1. gas-phase dissociative attachment of an electron to [InI3]2 (ionic fragment: InI3⁻, neutral fragment: InI3): B2GP-PLYP-D3(BJ)//ωB97X-D3(BJ) (remark: not checked against measurements) thermodynamic threshold (T = 0 K) -1.13 eV
2. gas-phase dissociative ionization e⁻ + BCl2(OSiMe3) → BCl(OSiMe3)⁺ + Cl + 2 e⁻: r2SCAN-D4//ωB97X-D3(BJ) (remark: not checked against measurements) thermodynamic threshold (T = 0 K) 11.07 eV
3. the gas-phase ion-pair formation e⁻ + BMe2F → BMe2⁺ + F⁻ + e⁻: r2SCAN-D4//ωB97X-D3(BJ) (remark: not checked against measurements) thermodynamic threshold (T = 0 K) 9.95 eV
4. dissociative electron ionisation of an isolated TaClBr4 molecule giving neutral TaClBr3, Br⁺ and 2 outgoing electrons: B2GP-PLYP-D3(BJ)//ωB97X-D3(BJ) (remark: not checked against measurements) thermodynamic threshold (T = 0 K) 14.73 eV
5. gas-phase dissociative ionization e⁻ + tBuCOOH → (CH3)2CC(O)OH⁺ (rearranged) + CH3 + 2 e⁻, parent molecule: pivalic acid: B2GP-PLYP-D3(BJ)//ωB97X-D3(BJ) (remark: this method's mean absolute error is over its lab check's limit) thermodynamic threshold (T = 0 K) 10.33 eV
6. electron-induced dipolar dissociation of gaseous MoI2 into I⁻ and MoI⁺: PBE0-D3(BJ)//ωB97X-D3(BJ) (remark: not checked against measurements) thermodynamic threshold (T = 0 K) 7.44 eV
7. gas-phase dissociative ionization e⁻ + MnMe → Mn + CH3⁺ + 2 e⁻: r2SCAN-D4//ωB97X-D3(BJ) (remark: not checked against measurements; a ground state's spin is unsure) thermodynamic threshold (T = 0 K) 11.82 eV
8. gas-phase dissociative ionization e⁻ + InCl2(NHtBu) → InCl2 + NHtBu⁺ (rearranged) + 2 e⁻: r2SCAN-D4//ωB97X-D3(BJ) (remark: not checked against measurements) thermodynamic threshold (T = 0 K) 7.51 eV
9. process e⁻ + Rh(SiH3)(CO)4 → Rh(CO)4⁻ + SiH3 (DEA, gas phase): ωB97M-V//ωB97X-D3(BJ) (remark: not checked against measurements; far from the other functionals) thermodynamic threshold (T = 0 K) 0.19 eV
10. gas-phase dissociative electron attachment e⁻ + MgH(tBu) → MgH + tBu⁻: ωB97M-V//ωB97X-D3(BJ) (remark: not checked against measurements) thermodynamic threshold (T = 0 K) 2.23 eV
11. the gas-phase ion-pair formation e⁻ + H2NO → HNO⁺ + H⁻ + e⁻: B2GP-PLYP-D3(BJ)//ωB97X-D3(BJ) (remark: not checked against measurements) thermodynamic threshold (T = 0 K) 12.24 eV
12. gas-phase ion-pair formation e⁻ + RhCp(CO)(OH2) → RhCp(CO)⁻ + H2O⁺ + e⁻: PBE0-D3(BJ)//ωB97X-D3(BJ) (remark: not checked against measurements) thermodynamic threshold (T = 0 K) 11.63 eV
13. fragmentation of the vapor-phase THF complex BCl3(C4H8O) on electron capture into a BCl3⁻ ion and a THF molecule, thf: tetrahydrofuran: ωB97M-V//ωB97X-D3(BJ) (remark: not checked against measurements) thermodynamic threshold (T = 0 K) 0.37 eV
14. the gas-phase dissociative electron attachment e⁻ + SO(OH)2 → SO2(OH)⁻ + H, parent molecule: sulfurous acid: ωB97M-V//ωB97X-D3(BJ) (remark: not checked against measurements) thermodynamic threshold (T = 0 K) 0.53 eV
15. gas-phase ion-pair formation e⁻ + SnMeI3 → SnI3⁻ + CH3⁺ + e⁻: r2SCAN-D4//ωB97X-D3(BJ) (remark: not checked against measurements) thermodynamic threshold (T = 0 K) 8.69 eV
16. gas-phase dissociative ionization e⁻ + GeMe3(OSiH3) → GeMe2(OSiH3) + CH3⁺ + 2 e⁻: r2SCAN-D4//ωB97X-D3(BJ) (remark: not checked against measurements) thermodynamic threshold (T = 0 K) 13.31 eV
17. the gas-phase dissociative electron attachment e⁻ + VO2F → VO2 + F⁻: PBE0-D3(BJ)//ωB97X-D3(BJ) (remark: not checked against measurements) thermodynamic threshold (T = 0 K) 2.27 eV
18. process e⁻ + Si(CF3)Cl2 → SiCl2⁻ + CF3 (DEA, gas phase): r2SCAN-D4//ωB97X-D3(BJ) (remark: not checked against measurements) thermodynamic threshold (T = 0 K) 0.47 eV
19. gas-phase DEA reaction SbO2Cl + e⁻ → SbO2 + Cl⁻: B2GP-PLYP-D3(BJ)//ωB97X-D3(BJ) (remark: not checked against measurements) thermodynamic threshold (T = 0 K) -0.91 eV
20. gas-phase dissociative electron attachment e⁻ + NHEt → MeCH=NH + H⁻, parent molecule: ethylaminyl radical: B2GP-PLYP-D3(BJ)//ωB97X-D3(BJ) (remark: not checked against measurements) thermodynamic threshold (T = 0 K) 0.57 eV
21. the gas-phase dissociative electron attachment e⁻ + Cu(OH)(Me-amd) → Cu(OH)⁻ + Me-amd, Me-amd: N,N'-dimethylacetamidinato: B2GP-PLYP-D3(BJ)//ωB97X-D3(BJ) (remark: not checked against measurements) thermodynamic threshold (T = 0 K) 1.29 eV
22. gas-phase dissociative ionization e⁻ + Ge(OH)(Me-amd) → Ge(OH)⁺ + Me-amd + 2 e⁻, Me-amd: N,N'-dimethylacetamidinato: B2GP-PLYP-D3(BJ)//ωB97X-D3(BJ) (remark: not checked against measurements) thermodynamic threshold (T = 0 K) 10.65 eV
23. gas-phase dissociative ionization e⁻ + MnMe(CO)2 → Mn(CO)2 + CH3⁺ + 2 e⁻: CCSD(T)//ωB97X-D3(BJ) (remark: not checked against measurements; spin-contaminated) thermodynamic threshold (T = 0 K) 12.04 eV
24. gas-phase ion-pair formation e⁻ + W(O)Me2 → W(O)Me⁺ + CH3⁻ + e⁻: PBE0-D3(BJ)//ωB97X-D3(BJ) (remark: not checked against measurements; a ground state's spin is unsure) thermodynamic threshold (T = 0 K) 10.84 eV